compound & system & functional & remark & result \\
\hline
bare rutile TiO2(110) & ordered monolayer of the carboxylic acid C13H23F3O2 (R-COOH → RCOO* + H*, R = 12,12,12-trifluorododecyl, H* on a surface anion), 2.61 molecules per nm², 1 per cell & BEEF-vdW on rev-vdW-DF2 geometries & this kind of calculation missed its lab check; sensitive to the slab's thickness; such changes were mostly too negative & work function change upon coating (vacuum level shift, no band bending) -0.25 eV \\
bare tetragonal SrTiO3(001), TiO2-ended & ordered monolayer of the phosphonic acid C18H39O3P (R-PO(OH)2 → RPO3H* + H*, R = octadecyl, H* on a surface anion), 2.2 molecules per nm², 2 per cell & rev-vdW-DF2 & this kind of calculation missed its lab check; such changes were mostly too negative & work function change upon coating (vacuum level shift, no band bending) -0.63 eV \\
clean α-Al$_{2}$O$_{3}$(1$\bar{1}$02) surface & ordered monolayer of the sulfonic acid C12H26O3S (R-SO3H → RSO3* + H*, R = dodecyl, H* on a surface anion), 4.11 molecules per nm², 1 per cell & BEEF-vdW on rev-vdW-DF2 geometries & this kind of calculation missed its lab check; such changes were mostly too negative & work function change upon coating (vacuum level shift, no band bending) -1.11 eV \\
uncoated rutile-phase SnO$_{2}$(110) & ordered monolayer of the alcohol C4H10O (R-OH → RO* + H*, R = butyl, H* on a surface anion), 2.33 molecules per nm², 1 per cell & rev-vdW-DF2 & this kind of calculation missed its lab check; sensitive to the slab's thickness; such changes were mostly too negative & work function change upon coating (vacuum level shift, no band bending) -1.25 eV \\
unmodified rhodium (111) & ordered monolayer of the alkyne C8H6 (R-C≡CH → RCC* + ½ H2, R = phenyl), 3.22 molecules per nm², 1 per cell & optB88-vdW on rev-vdW-DF2 geometries & this kind of calculation missed its lab check; such changes were mostly too negative; noisy by about 0.05 eV & Φ$_{coated}$ − Φ$_{uncoated}$ -1.35 eV \\
clean (110) facet of RuAl & ordered monolayer of the alkyne C12H5F17 (R-C≡CH → RCC* + ½ H2, R = 1H,1H,2H,2H-perfluorodecyl), 3.19 molecules per nm², 2 per cell & rev-vdW-DF2 & this kind of calculation missed its lab check; r2SCAN+rVV10's magnetism here may be an artefact; such changes were mostly too negative & Φ$_{coated}$ − Φ$_{uncoated}$ 0.97 eV \\
unmodified aluminum (111) & ordered monolayer of the alcohol C12H26O (R-OH → RO* + ½ H2, R = dodecyl), 4.15 molecules per nm², 2 per cell & rev-vdW-DF2 & this kind of calculation missed its lab check; such changes were mostly too negative; a thicker slab binds a little more weakly & Φ$_{coated}$ − Φ$_{uncoated}$ -0.84 eV \\
uncovered (0001) surface of the hexagonal phase of La$_{2}$O$_{3}$ & ordered monolayer of the carboxylic acid C9H18O2 (R-COOH → RCOO* + H*, R = octyl, H* on a surface anion), 3.74 molecules per nm², 2 per cell & r2SCAN+rVV10 on rev-vdW-DF2 geometries & this kind of calculation missed its lab check; such changes were mostly too negative; includes a rearrangement of the surface & work function change upon coating (vacuum level shift, no band bending) -0.92 eV \\
unmodified palladium (111) & ordered monolayer of the carboxylic acid C5H10O2 (R-COOH → RCOO* + ½ H2, R = butyl), 4.36 molecules per nm², 2 per cell & rev-vdW-DF2 & this kind of calculation missed its lab check; r2SCAN+rVV10's magnetism here may be an artefact; such changes were mostly too negative & Φ$_{coated}$ − Φ$_{uncoated}$ -1.25 eV \\
clean (10$\bar{1}$0) facet of AlN & ordered monolayer of the thiol C11H24S (R-SH → RS* + H*, R = undecyl, H* on a surface anion), 2.59 molecules per nm², 2 per cell & optB88-vdW on rev-vdW-DF2 geometries & this kind of calculation missed its lab check; such changes were mostly too negative & work function change upon coating (vacuum level shift, no band bending) -0.83 eV \\
bare Cu(110) & ordered monolayer of the phosphonic acid C4H11O3P (R-PO(OH)2 → RPO3H* + ½ H2, R = butyl), 4.46 molecules per nm², 2 per cell & rev-vdW-DF2 & this kind of calculation missed its lab check; such changes were mostly too negative; a thicker slab binds a little more weakly & Φ$_{coated}$ − Φ$_{uncoated}$ -0.51 eV \\
bare rutile GeO2(110) & ordered monolayer of the thiol C10H5F17S (R-SH → RS* + H*, R = 1H,1H,2H,2H-perfluorodecyl, H* on a surface anion), 2.8 molecules per nm², 1 per cell & r2SCAN+rVV10 on rev-vdW-DF2 geometries & this kind of calculation missed its lab check; sensitive to the slab's thickness; such changes were mostly too negative & work function change upon coating (vacuum level shift, no band bending) -0.75 eV \\
H-terminated diamond(111), with one H on each top C atom & ordered monolayer of the alkene C12H7F17 (C-H* + R-CH=CH2 → C-CH2CH2R*, R = 1H,1H,2H,2H-perfluorodecyl), 3.65 molecules per nm², 2 per cell & optB88-vdW on rev-vdW-DF2 geometries & this kind of calculation missed its lab check; such changes were mostly too negative & work function change upon coating (vacuum level shift, no band bending) 1.21 eV \\
clean β-Ga$_{2}$O$_{3}$(010) slab & ordered monolayer of the thiol C8H18S (R-SH → RS* + H*, R = octyl, H* on a surface anion), 2.91 molecules per nm², 2 per cell & BEEF-vdW on rev-vdW-DF2 geometries & this kind of calculation missed its lab check; such changes were mostly too negative & work function change upon coating (vacuum level shift, no band bending) -1.05 eV \\
unmodified platinum (111) & ordered monolayer of the carboxylic acid C19H38O2 (R-COOH → RCOO* + ½ H2, R = octadecyl), 3.75 molecules per nm², 1 per cell & BEEF-vdW on rev-vdW-DF2 geometries & this kind of calculation missed its lab check; such changes were mostly too negative & Φ$_{coated}$ − Φ$_{uncoated}$ -1.66 eV \\
clean (100) facet of TiN & ordered monolayer of the carboxylic acid C19H38O2 (R-COOH → RCOO* + ½ H2, R = octadecyl), 3.2 molecules per nm², 2 per cell & rev-vdW-DF2 & this kind of calculation missed its lab check; such changes were mostly too negative & Φ$_{coated}$ − Φ$_{uncoated}$ 0.17 eV \\